Task: estimate the r2SCAN result for Hf3Ni2Si3 (Cmcm).
Answer: electrons per atom (filled shells, Hf 5d) 3.2, band centre from the Fermi level (filled shells, Hf 5d) -2.54 eV, electrons per atom (filled shells, Ni 3d) 8.9, band centre from the Fermi level (filled shells, Ni 3d) -2.55 eV, electrons per atom (filled shells, Si 3p) 3.1 and band centre from the Fermi level (filled shells, Si 3p) -3.77 eV

Task: estimate the r2SCAN+U result for NpSrK2O4 (P2/m).
Answer: electrons per atom (filled shells, K 3p) 5.9, band centre from the valence band top (filled shells, K 3p) -14.07 eV, electrons per atom (filled shells, Np 6d) 1.5, band centre from the valence band top (filled shells, Np 6d) -3.46 eV, electrons per atom (filled shells, Np 5f) 3.8 and band centre from the valence band top (filled shells, Np 5f) -1.02 eV

Q: What does r2SCAN give for Al6AuY2Si4 (R-3m)?
A: The electrons per atom (filled shells, Si 3p) is 3.2 and the band centre from the Fermi level (filled shells, Si 3p) is -3.48 eV.

Q: What does r2SCAN+rVV10 give for ScIn2Br5 (C2/c)?
A: The electrons per atom (filled shells, Sc 3d) is 1.5, the electrons per atom (filled shells, In 5s) is 1.8, the band centre from the valence band top (filled shells, In 5s) is -2.50 eV, the electrons per atom (filled shells, In 5p) is 0.9, the electrons per atom (filled shells, Br 4p) is 5.4 and the band centre from the valence band top (filled shells, Br 4p) is -2.62 eV.

Task: estimate the r2SCAN+rVV10 result for BiSnAs2 (R3m).
Answer: electrons per atom (filled shells, Sn 5s) 1.6, band centre from the Fermi level (filled shells, Sn 5s) -6.65 eV, electrons per atom (filled shells, Sn 5p) 2.2, electrons per atom (filled shells, Bi 6s) 1.9, band centre from the Fermi level (filled shells, Bi 6s) -10.74 eV and electrons per atom (filled shells, Bi 6p) 2.7

Q: What does r2SCAN+rVV10 give for C15H18N2O3 (P21)?
A: The electrons per atom (filled shells, N 2p) is 3.6 and the band centre from the valence band top (filled shells, N 2p) is -6.14 eV.

Q: What does r2SCAN give for In9Mg2Ca3 (Immm)?
A: The electrons per atom (filled shells, In 5s) is 1.2, the band centre from the Fermi level (filled shells, In 5s) is -5.87 eV, the electrons per atom (filled shells, In 5p) is 2.5 and the band centre from the Fermi level (filled shells, In 5p) is -2.91 eV.

Task: estimate the r2SCAN+rVV10 result for C16H12FNO2S (P-1).
Answer: electrons per atom (filled shells, N 2p) 3.5, band centre from the valence band top (filled shells, N 2p) -3.42 eV, electrons per atom (filled shells, S 3p) 1.4, band centre from the valence band top (filled shells, S 3p) -7.93 eV, electrons per atom (filled shells, F 2p) 5.2 and band centre from the valence band top (filled shells, F 2p) -6.70 eV

Q: What does r2SCAN give for Al3InIr2Ca2 (Cm)?
A: The electrons per atom (filled shells, Ir 5d) is 8.4, the band centre from the Fermi level (filled shells, Ir 5d) is -2.67 eV, the electrons per atom (filled shells, In 5s) is 1.2, the band centre from the Fermi level (filled shells, In 5s) is -5.76 eV, the electrons per atom (filled shells, In 5p) is 2.4 and the band centre from the Fermi level (filled shells, In 5p) is -2.79 eV.

Task: estimate the r2SCAN result for BiRu2La5 (I4/mcm).
Answer: electrons per atom (filled shells, Bi 6s) 1.6, band centre from the Fermi level (filled shells, Bi 6s) -10.93 eV, electrons per atom (filled shells, Bi 6p) 3.7 and band centre from the Fermi level (filled shells, Bi 6p) -2.49 eV

Task: estimate the r2SCAN result for Mo3WV6 (P21/m).
Answer: electrons per atom (filled shells, V 3d) 3.9, band centre from the Fermi level (filled shells, V 3d) -1.56 eV, electrons per atom (filled shells, W 5d) 5.1, band centre from the Fermi level (filled shells, W 5d) -2.21 eV, electrons per atom (filled shells, Mo 4d) 5.4 and band centre from the Fermi level (filled shells, Mo 4d) -2.15 eV

Task: estimate the r2SCAN+rVV10 result for LiNa2AsBr6 (R3).
Answer: electrons per atom (filled shells, As 4s) 2.0, band centre from the valence band top (filled shells, As 4s) -9.18 eV, electrons per atom (filled shells, As 4p) 2.4, electrons per atom (filled shells, Br 4p) 5.5 and band centre from the valence band top (filled shells, Br 4p) -1.51 eV

Q: What does r2SCAN give for SnCu3 (I4/mmm)?
A: The electrons per atom (filled shells, Cu 3d) is 9.8, the band centre from the Fermi level (filled shells, Cu 3d) is -3.51 eV, the electrons per atom (filled shells, Sn 5s) is 1.5, the band centre from the Fermi level (filled shells, Sn 5s) is -8.42 eV, the electrons per atom (filled shells, Sn 5p) is 3.4 and the band centre from the Fermi level (filled shells, Sn 5p) is -4.21 eV.

Q: What does r2SCAN give for Sn4Zn3CuBa2 (P-4m2)?
A: The electrons per atom (filled shells, Ba 5p) is 6.0, the band centre from the Fermi level (filled shells, Ba 5p) is -13.67 eV, the electrons per atom (filled shells, Cu 3d) is 9.8, the band centre from the Fermi level (filled shells, Cu 3d) is -2.76 eV, the electrons per atom (filled shells, Zn 3d) is 10 and the band centre from the Fermi level (filled shells, Zn 3d) is -7.56 eV.

Q: What does r2SCAN give for Y2Cu3Ga6 (P-62m)?
A: The electrons per atom (filled shells, Ga 4p) is 2.3 and the band centre from the Fermi level (filled shells, Ga 4p) is -3.28 eV.

Task: estimate the r2SCAN+rVV10 result for Sc3YLa3Se8 (R-3m).
Answer: electrons per atom (filled shells, La 5d) 2.1, electrons per atom (filled shells, La 4f) 0.2, band centre from the Fermi level (filled shells, La 4f) -2.52 eV, electrons per atom (filled shells, Y 4d) 1.9, electrons per atom (filled shells, Sc 3d) 1.8 and band centre from the Fermi level (filled shells, Sc 3d) -3.33 eV

Q: What does r2SCAN+rVV10 give for Cs2AgAlSb2 (Ibam)?
A: The electrons per atom (filled shells, Cs 5p) is 5.9, the band centre from the valence band top (filled shells, Cs 5p) is -9.86 eV, the electrons per atom (filled shells, Ag 4d) is 9.9, the band centre from the valence band top (filled shells, Ag 4d) is -4.22 eV, the electrons per atom (filled shells, Al 3p) is 1.9 and the electrons per atom (filled shells, Sb 5s) is 1.6.

Q: What does r2SCAN give for Sn2CuMg3Y3 (P-62m)?
A: The electrons per atom (filled shells, Y 4d) is 2.3, the band centre from the Fermi level (filled shells, Y 4d) is -1.90 eV, the electrons per atom (filled shells, Cu 3d) is 9.8, the band centre from the Fermi level (filled shells, Cu 3d) is -3.18 eV, the electrons per atom (filled shells, Sn 5s) is 1.4 and the band centre from the Fermi level (filled shells, Sn 5s) is -7.87 eV.

Task: estimate the r2SCAN result for La4NiSi3 (Pmm2).
Answer: electrons per atom (filled shells, La 5d) 2.2, band centre from the Fermi level (filled shells, La 5d) -1.83 eV, electrons per atom (filled shells, La 4f) 0.1, band centre from the Fermi level (filled shells, La 4f) -1.47 eV, electrons per atom (filled shells, Ni 3d) 8.9 and band centre from the Fermi level (filled shells, Ni 3d) -1.84 eV

Q: What does r2SCAN give for Cs2GdYO4 (P-3m1)?
A: The electrons per atom (filled shells, Y 4d) is 1.2, the band centre from the valence band top (filled shells, Y 4d) is -1.68 eV, the electrons per atom (filled shells, O 2p) is 5.1 and the band centre from the valence band top (filled shells, O 2p) is -1.20 eV.

Q: What does r2SCAN+U give for Np3AcCs2O12 (C2/m)?
A: The electrons per atom (filled shells, Np 6d) is 1.7, the band centre from the valence band top (filled shells, Np 6d) is -3.25 eV, the electrons per atom (filled shells, Np 5f) is 3.6, the band centre from the valence band top (filled shells, Np 5f) is -1.58 eV, the electrons per atom (filled shells, O 2p) is 4.5 and the band centre from the valence band top (filled shells, O 2p) is -2.16 eV.

Q: What does r2SCAN give for Zn2Ba6P (P21/c)?
A: The electrons per atom (filled shells, Ba 5p) is 6.0, the band centre from the Fermi level (filled shells, Ba 5p) is -14.48 eV, the electrons per atom (filled shells, Zn 3d) is 10, the band centre from the Fermi level (filled shells, Zn 3d) is -7.26 eV, the electrons per atom (filled shells, P 3p) is 5.0 and the band centre from the Fermi level (filled shells, P 3p) is -2.09 eV.

Q: What does r2SCAN give for Sn7GeO16 (Immm)?
A: The electrons per atom (filled shells, Sn 5s) is 0.6, the band centre from the valence band top (filled shells, Sn 5s) is -6.78 eV, the electrons per atom (filled shells, Sn 5p) is 0.9, the band centre from the valence band top (filled shells, Sn 5p) is -4.03 eV, the electrons per atom (filled shells, Ge 4s) is 0.7 and the band centre from the valence band top (filled shells, Ge 4s) is -7.81 eV.

Task: estimate the r2SCAN+rVV10 result for C11H17N5O (P-1).
Answer: electrons per atom (filled shells, N 2p) 3.3 and band centre from the valence band top (filled shells, N 2p) -3.99 eV

Q: What does r2SCAN+rVV10 give for C12H18ClIrO (P-1)?
A: The electrons per atom (filled shells, O 2p) is 4.5, the band centre from the valence band top (filled shells, O 2p) is -6.34 eV, the electrons per atom (filled shells, Cl 3p) is 5.5 and the band centre from the valence band top (filled shells, Cl 3p) is -2.10 eV.

Q: What does r2SCAN give for RhLi4O4 (P-1)?
A: The electrons per atom (filled shells, Rh 4d) is 7.0, the band centre from the valence band top (filled shells, Rh 4d) is -3.37 eV, the electrons per atom (filled shells, O 2p) is 5.2 and the band centre from the valence band top (filled shells, O 2p) is -3.26 eV.

Task: estimate the r2SCAN result for In2AuAgO4 (P-6m2).
Answer: electrons per atom (filled shells, Ag 4d) 9.7, band centre from the Fermi level (filled shells, Ag 4d) -3.74 eV, electrons per atom (filled shells, Au 5d) 9.5, band centre from the Fermi level (filled shells, Au 5d) -2.62 eV, electrons per atom (filled shells, In 5s) 0.5 and band centre from the Fermi level (filled shells, In 5s) -6.59 eV

Task: estimate the r2SCAN result for CdRaF4 (Cmc21).
Answer: electrons per atom (filled shells, Cd 4d) 9.9, band centre from the valence band top (filled shells, Cd 4d) -4.96 eV, electrons per atom (filled shells, F 2p) 5.8 and band centre from the valence band top (filled shells, F 2p) -1.63 eV

Task: estimate the r2SCAN result for HfCdK2S4 (P2/m).
Answer: electrons per atom (filled shells, K 3p) 6.0, band centre from the valence band top (filled shells, K 3p) -13.67 eV, electrons per atom (filled shells, Cd 4d) 10, band centre from the valence band top (filled shells, Cd 4d) -7.75 eV, electrons per atom (filled shells, Hf 5d) 2.5 and electrons per atom (filled shells, S 3p) 5.0

Q: What does r2SCAN give for Ti2SiN (P63/mmc)?
A: The electrons per atom (filled shells, Ti 3d) is 2.8, the band centre from the Fermi level (filled shells, Ti 3d) is -3.00 eV, the electrons per atom (filled shells, Si 3p) is 2.9, the band centre from the Fermi level (filled shells, Si 3p) is -3.87 eV, the electrons per atom (filled shells, N 2p) is 4.1 and the band centre from the Fermi level (filled shells, N 2p) is -5.72 eV.

Q: What does r2SCAN+rVV10 give for C20H12Cl2N2Pd (P-1)?
A: The electrons per atom (filled shells, N 2p) is 3.5, the band centre from the valence band top (filled shells, N 2p) is -5.59 eV, the electrons per atom (filled shells, H 1s) is 0.7, the band centre from the valence band top (filled shells, H 1s) is -6.20 eV, the electrons per atom (filled shells, Pd 4d) is 8.7 and the band centre from the valence band top (filled shells, Pd 4d) is -1.60 eV.

Q: What does r2SCAN give for InAuPt (Pmc21)?
A: The electrons per atom (filled shells, Pt 5d) is 9.1, the band centre from the Fermi level (filled shells, Pt 5d) is -3.58 eV, the electrons per atom (filled shells, Au 5d) is 9.7, the band centre from the Fermi level (filled shells, Au 5d) is -4.43 eV, the electrons per atom (filled shells, In 5s) is 1.3 and the band centre from the Fermi level (filled shells, In 5s) is -6.02 eV.